Calculated properties

[GGA-PBEsol] Al4CuRu(100) surface [No. 97], 8.9 Å thick film: average DOS within approximately ±0.2 eV of the Fermi level = 0.550 states/eV per atom
[GGA-PBEsol] Au3Bi(100) surface [No. 59], 6.8 Å thick film: average distance from each atom to its closest neighbor = 2.790 Å, vertical distance between the film's topmost and bottommost nuclei = 5.159 Å, shortest nearest-neighbor distance = 2.701 Å